First-principles data

RbNbTeO6 (Imma) | r²SCAN | shear modulus 90.0 GPa | Young's modulus 217 GPa | Poisson ratio 0.21 | density 4.89 g/cm³ | hydrostatic bulk modulus 124 GPa | universal anisotropy index 0.08
Ta6RhPt5 (Immm) | r²SCAN | volume 16.0 Å³ per atom
Sr2MgIn2 (C2/m) | r²SCAN | permittivity at 633 nm (ε1) -6.0 | permittivity at 633 nm (ε2) 15
BaSnS2 (Pmc21), 119Sn Mössbauer spectrum | r2SCAN+rVV10 | isomer shift against CaSnO3 or SnO2 (Sn) 2.94 mm/s | quadrupole splitting (Sn) 1.87 mm/s | field gradient Vzz (Sn) -22.5 ×10²¹ V/m² | field gradient's asymmetry (Sn) 0.16